{"formula": "RhGa4", "sg": "P-421c", "case": "(101) surface, 7.9 Å film", "xc": "HSE06", "remark": "doubtful: it includes the strain energy of another functional's geometry", "surface energy [J m⁻²]": 0.48}
{"formula": "CsLiPbSe2", "sg": "C2/m", "case": "(110) surface, 8.6 Å film", "xc": "HSE06", "surface energy [J m⁻²]": 0.21}
{"formula": "YbCr2Si2", "sg": "I4/mmm", "case": "(100)-oriented surface, film 7.4 angstroms in thickness", "xc": "SevenNet-l3i5 (machine-learned potential)", "surface energy [J m⁻²]": 1.68}
{"formula": "SrY4In5", "sg": "P4/mmm", "case": "(110)-oriented surface, film 5.3 angstroms in thickness", "xc": "HSE06", "remark": "doubtful: it includes the strain energy of another functional's geometry", "surface energy [J m⁻²]": 0.83}
{"formula": "Hf4AuZnC2", "sg": "P-6m2", "case": "(11-20)-oriented surface, film 8.1 angstroms in thickness", "xc": "r²SCAN+SOC", "remark": "doubtful: it includes the strain energy of another functional's geometry", "surface energy [J m⁻²]": 2.06}
{"formula": "Sr2In2O5", "sg": "C2/m", "case": "(100)-oriented surface, film 19.2 angstroms in thickness", "xc": "PBEsol", "surface energy [J m⁻²]": 0.61}
{"formula": "CoAsS", "sg": "Pmn21", "case": "(010) surface, 9.1 Å film", "xc": "vdW-DF2", "remark": "doubtful: it includes the strain energy of another functional's geometry", "surface energy [J m⁻²]": 1.20}
{"formula": "SrScAs", "sg": "P4/nmm", "case": "(100)-oriented surface, film 10.6 angstroms in thickness", "xc": "PBEsol", "surface energy [J m⁻²]": 0.87}
{"formula": "Pb2CdS3", "sg": "Imm2", "case": "(100)-oriented surface, film 4.2 angstroms in thickness", "xc": "rev-vdW-DF2", "remark": "doubtful: it includes the strain energy of another functional's geometry", "surface energy [J m⁻²]": 0.36}
{"formula": "Hf6C5O", "sg": "C2/m", "case": "(010)-oriented surface, film 4.9 angstroms in thickness", "xc": "SevenNet-0 (machine-learned potential)", "surface energy [J m⁻²]": 3.70}
{"formula": "AgTl3Te2", "sg": "P2_1/c", "case": "(010)-oriented surface, film 11.1 angstroms in thickness", "xc": "PET-OMAD-S (machine-learned potential)", "surface energy [J m⁻²]": 0.33}
{"formula": "YNi2Ge", "sg": "P63/mmc", "case": "(10-10) surface, 7.0 Å film", "xc": "HSEsol", "remark": "doubtful: it includes the strain energy of another functional's geometry", "surface energy [J m⁻²]": 2.08}
{"formula": "scandium sesquitelluride", "sg": "P2_1/m", "case": "(010)-oriented surface, film 4.1 angstroms in thickness", "xc": "MS1", "remark": "doubtful: it includes the strain energy of another functional's geometry", "surface energy [J m⁻²]": 0.37}
{"formula": "HfNb2VC4", "sg": "I4/mmm", "case": "(100)-oriented surface, film 8.9 angstroms in thickness", "xc": "HSE06", "remark": "doubtful: it includes the strain energy of another functional's geometry", "surface energy [J m⁻²]": 1.39}
{"formula": "Ti5Cu", "sg": "Cmmm", "case": "(100) surface, 6.0 Å film", "xc": "HSE12", "remark": "doubtful: it includes the strain energy of another functional's geometry", "surface energy [J m⁻²]": 1.90}
{"formula": "YRh4Ge2", "sg": "P4_2/mnm", "case": "(001)-oriented surface, film 5.8 angstroms in thickness", "xc": "PET-OMAD-S (machine-learned potential)", "surface energy [J m⁻²]": 2.05}